Calculated properties

1. non-crystalline SiO2 with 4.1 surface OH groups per square nanometer, reaction [C4H9O3P]H* + Hf(MeCp)2Me(OMe) → [C4H9O3P]Hf(MeCp)2(OMe)* + CH4 (Hf(MeCp)2Me(OMe) = methoxo(methyl)bis(methylcyclopentadienyl)hafnium) at a full inhibitor layer of butylphosphonic acid (bound by BuPO3H2 + OH* → PC4H10O3* + H2O; 3.4 per nm²), 1.45 nm² slab cell, gas phase at 10 Pa: transition-state theory on HSE06-D3(BJ)//r2SCAN+rVV10 (remark: not checked against measurements; from a constrained structure, not a true saddle; one patch of a glass that a learned potential made; the slab has a lower form; the top may be a constrained point on the way into the layer; with estimated vibrations) Ea(from adsorbed state, 250 °C) in the Arrhenius rate law 1.53 eV, base-10 logarithm of the unimolecular rate constant from the adsorbed state in s⁻¹ at 250 °C -3.6, log10 of the reactive sticking probability at 250 °C -14.4